optB86b-vdW run on Y5Ru2Au [Fmmm] finished: N(E) within ~0.4 eV of EF = 0.815 states/eV per atom
AM05 run on scheelite-type YVO4 [I4_1/a, #88], neutral antisite vanadium on the yttrium sublattice, 24-atom supercell, referenced to the pure elements (remark: doubtful: it includes the strain energy of another functional's geometry) finished: defect formation energy = 6.08 eV
optB88-vdW run on NaO [P6_3/mmc, #194] finished: calculated widest band gap in the vicinity of the Fermi level = 1.925 eV, calculated electronic gap between occupied and empty levels = 1.925 eV
DFT (PBEsol) run on LiCeSn2 (001) surface [Cmcm, #63], t_film = 6.8 Å finished: net spin moment = 0.15 μB/atom